ordered In0.75Al0.25P0.625As0.375 (P1), Sn incorporated on the P sublattice (site 3 of 5), 1 in every 10 substituted | HSE06 (remark: doubtful) | net spin magnetic moment per cell 0.000 μB | largest atomic spin magnetic moment 0.000 μB
MnSc2S4 (C2/m), Cl incorporated on the S sublattice (4-fold site), 1 in every 16 substituted | PBEsol (remark: doubtful) | net spin magnetic moment per cell 0.319 μB | largest atomic spin magnetic moment 4.028 μB